DFT results

polar o-phase (Pca21) Hf0.5Zr0.5O2 (100) film with 2 layers of metal ions and vacuum on both sides, 2 H2O adsorbed for every 26 Å² of each face, alternately stacked Hf and Zr planes, polar direction parallel to c; PBEsol on r²SCAN+rVV10 geometries (remark: the same calculation in r2SCAN+rVV10 missed its lab check); surface energy (mean of both faces, relative to the crystal and free H2O at 0 K): -0.19 J/m²
a free-standing (100) film of 12 cation layers cut from tetragonal (P42/nmc) ZrO2, indexed on a 3.6 × 3.6 × 5.2 Å cell, bare; r²SCAN on r²SCAN+rVV10 geometries (remark: not checked against measurements); surface energy (mean of both faces): 1.38 J/m²; energy above the bulk monoclinic (P21/c) polymorph: 347.4 meV per cation; energy of the parent bulk crystal relative to the bulk monoclinic (P21/c) phase: 79.8 meV per cation; absolute electrostatic potential energy difference between the vacuum regions on either side of the slab: 0.01 eV
isolated slab with 8 metal-atom layers built from bulk P42/nmc HfO2 in the (112) orientation, indices based on a 3.6 × 3.6 × 5.2 Å unit cell, +1.5% in-plane biaxial strain, no adsorbates; r²SCAN+rVV10 (remark: not checked against measurements; it may have no barrier to the lower form; only metastable); surface energy (mean of both faces, relative to the equally strained crystal): 2.06 J/m²; energy with respect to strain-free monoclinic bulk (P21/c): 744.5 meV per cation; excess energy over the most stable geometry identified for the same slab: 102 meV per cation; absolute electrostatic potential energy difference between the vacuum regions on either side of the slab: 0.80 eV